Simulation summary

amorphous Si0.74B0.15La0.11O0.58N0.86; r2SCAN with HSE06's shift (remark: a learned potential made the glass); n(633 nm) 1.891
amorphous N50B34Si16 at 3.116 g/cm³; r2SCAN with HSE06's shift (remark: a learned potential made the glass; this method failed a lab check: refractive index); n(633 nm) 2.300